First-principles data

Task: estimate the DFT (r2SCAN) result for AlSi₃O₃N₃ [Amm2].
Answer: calculated lowest direct bandgap 5.52 eV

Task: estimate the DFT (r2SCAN) result for LiGaGe₂N₄ [I-4].
Answer: calculated bandgap 2.92 eV

Task: estimate the DFT (r2SCAN) result for Tl₂CuZnScSe₄ [R3m].
Answer: volume 24.8 Å³ per atom

Task: estimate the DFT (r2SCAN) result for Ba₃ZrSnO₆ [R-3].
Answer: net magnetization 0.00 μ_B/atom

Task: estimate the DFT (r2SCAN) result for CdPt₃O₇ [R-3].
Answer: volume 13.4 Å³ per atom

Q: What does r2SCAN+rVV10 give for Ge₄S₅ [P-3m1]?
A: The charge-current spin polarization Pj (majority spin positive) is 0.00 %, the root-mean-square band velocity at EF is 4.42 10⁵ m/s, the lowest plasma frequency ωp along any direction is 2.13 eV, the resistivity × mean free path (ρλ) is 30.4 10⁻¹⁶ Ω m², the resistivity × electron MFP, best axis is 25.6 10⁻¹⁶ Ω m² and the worst-axis ρλ product is 48.6 10⁻¹⁶ Ω m².

Task: estimate the DFT-PBEsol result for Ti3O4F [Cmcm] (remark: the magnetic order is undecided).
Answer: highest magnetic moment on any atom 0.37 Bohr magnetons, magnetisation μ0M 0.00 T, Fermi-level spin polarization magnitude 0.00 % and energy change from FM to the most stable non-FM ordering -2 meV per magnetic atom

Task: estimate the Boltzmann equation in r2SCAN+rVV10 result for CaAg2Te2 [P-3m1] (temperature: 300).
Answer: average phonon broadening relative to mode frequency at 300 K from the BTE with the r2SCAN functional 17.00 %

Q: What does DFT-PBEsol give for InGaPb2 [P4/nmm]?
A: The E_form is 0.06 eV per atom.

Q: What does r2SCAN+rVV10 give for InZrS₃ [P-31m]?
A: The bulk modulus B is 24 GPa.

Task: estimate the r2SCAN+rVV10 result for LaInBiSb [C2/m].
Answer: volume 30.4 Å³ per atom

Task: estimate the DFT (r2SCAN) result for Au [P-3].
Answer: mass per unit volume 18.56 g/cc, formation energy with respect to competing phases 19 meV per atom, energy of cohesion 3.40 eV per atom and density of states at the Fermi energy 0.27 per eV per atom
In the lab, Au (Fm-3m) shows a density of 19.3 g/cm³ (pure) and a cohesive energy of 368 kJ/mol (heat of sublimation).

Task: estimate the DFT (r2SCAN) result for the (110) surface of LiNbIr8 [Cm].
Answer: surface energy γ 2.44 J/m2

Task: estimate the rev-vdW-DF2 result for Mg₂TiS₄ [Imma].
Answer: calculated bandgap 0.41 eV

Task: estimate the Boltzmann equation in r2SCAN+rVV10 result for CrSiS3 [C2/m] (temperature: 300).
Answer: average phonon broadening relative to mode frequency at 300 K from the BTE with the r2SCAN functional 0.38 % and wave-like tunneling fraction of the lattice thermal conductivity at 300 K from the Boltzmann transport equation with r2SCAN 0.62 %

Task: estimate the DFT (r2SCAN) result for BaLa2MnSeS4 [I4/mcm].
Answer: net magnetization 0.00 μ_B/atom

Q: What does AMSET without the carriers' screening of phonons (r2SCAN's bands fitted to HSE06's, with spin-orbit coupling) give for Ba₂SiSb₄ [I-42d] (temperature: 300, bands: hse06, carriers: electrons, doping: 19)?
A: The μe (AMSET, 300 K) is 38 cm² V⁻¹ s⁻¹, the AMSET electron mobility along the second-best axis at 300 K is 42 cm² V⁻¹ s⁻¹, the ratio of POP to total scattering rate for electrons in the pristine crystal at T = 300 K is 97 %, the polar optical phonon scattering rate of electrons in the pure crystal at 300 K is 75.2 per ps, the electron mobility at n = 10¹⁹ cm⁻³ and 300 K (AMSET) is 34 cm² V⁻¹ s⁻¹ and the electrical conductivity σ calculated with AMSET for 10¹⁹ cm⁻³ electron doping at 300 K is 54 S/cm.

Task: estimate the self-consistent phonons (a learned potential corrected by r2SCAN+U, on DFT's structure as the potential relaxed it when warm) result for WSi₂O₆ [C2/c].
Answer: vibrational free energy F_vib at 600 K from SCPH with an r2SCAN+U-corrected potential 0.8 meV per atom, volume per atom at 600 K from SCPH with an r2SCAN+U-corrected potential 12.39 Å³ per atom and anharmonicity measure σ at 600 K from SCPH with an r2SCAN+U-corrected potential 0.28

Q: What does DFT (r2SCAN) give for YMnGa [Imma]?
A: The mass per unit volume is 6.04 g/cc, the formation energy with respect to competing phases is 65 meV per atom, the energy of cohesion is 3.85 eV per atom and the density of states at the Fermi energy is 0.65 per eV per atom.

Task: estimate the r2SCAN+rVV10 result for Sc₃BeB₅ [R32].
Answer: volume 10.6 Å³ per atom

Q: What does r2SCAN+rVV10 give for CdSb2Te4 [R-3m]?
A: The bulk modulus B is 34 GPa.

Task: estimate the DFT (r2SCAN) result for the (211) surface of HfZrOs2 [Fm-3m].
Answer: surface energy γ 2.91 J/m2

Task: estimate the G₀W₀@HSE06 with spin-orbit coupling result for BaFe₃NiP₁₂ [R-3] (start: HSE06).
Answer: energy margin of the class assignment at the G0W0 level 0.29 eV and E_inv (G0W0, negative for inverted bands) 0.29 eV

Task: estimate the DFT (r2SCAN) result for Li₂BaBiF₆ [Fm-3m].
Answer: mass per unit volume 6.42 g/cc, formation energy with respect to competing phases 235 meV per atom, energy of cohesion 4.29 eV per atom and density of states at the Fermi energy 0.11 per eV per atom

Task: estimate the DFT-PBEsol result for Mg₂Ni₂H₃ [Cmmm].
Answer: bulk modulus B 113 GPa

Q: What does DFT (r2SCAN) give for a (10-14)-oriented rh-In₂O₃ surface?
A: The surface energy γ is 1.51 J/m2.

Task: estimate the phonons alone in r2SCAN, at 300 K result for Sc₃B₄Se [P-6m2] (spin-orbit: if heavy).
Answer: phonon-limited electrical resistivity at 300 K (r2SCAN, including any spin-orbit correction) 17.85 μΩ-cm and electron λ_mfp (300 K, r2SCAN, any SOC correction applied) 9.2 nm

Q: What does DFT (r2SCAN) give for GeSiBr [P-3m1]?
A: The energy of the next band above the CBM at the same k-point, relative to the CBM is 0.55 eV, the minimum VB1–VB2 splitting over states near the VBM is 0.00 eV, the smallest principal effective mass of holes is 0.37 m0, the maximum eigenvalue of the hole effective-mass tensor is 4.97 m0, the abs(Ev↑ − Ev↓) is 0.00 eV and the energy separation between the highest and second-highest valence bands at the VBM k-point is 0.00 eV.

Task: estimate the Boltzmann equation in r2SCAN+rVV10 result for Tl₂In₂Ga₂Te₉ [P-4] (temperature: 300).
Answer: average phonon broadening relative to mode frequency at 300 K from the BTE with the r2SCAN functional 5.42 % and wave-like tunneling fraction of the lattice thermal conductivity at 300 K from the Boltzmann transport equation with r2SCAN 28.28 %

Task: estimate the DFT (r2SCAN) result for the (01-15) surface of Hf3TiN4 [R-3m].
Answer: surface energy γ 1.89 J/m2

Q: What does DFT (r2SCAN) give for a (001)-oriented NaAg₂Tl surface [Pmma]?
A: The surface energy γ is 0.37 J/m2.

Q: What does DFT (r2SCAN) give for Lu₄HfGe₂O₁₂ [Cm]?
A: The a-axis lattice thermal conductivity at 300 K (r2SCAN, phonon BTE) is 10.76 W/m·K, the κ_lat,b (300 K, BTE, r2SCAN) is 13.08 W/m·K, the c-axis phonon thermal conductivity κph at T = 300 K (Boltzmann transport equation, r²SCAN meta-GGA) is 11.38 W/m·K, the κ-weighted median phonon MFP (r2SCAN, BTE, 300 K) is 98.3 nm, the r2SCAN-BTE orientationally averaged lattice thermal conductivity at 300 K in the isotopically pure limit is 11.81 W/m·K and the r2SCAN BTE 4ph share of heat-carrying phonon scattering at T = 300 K is 2.8 %.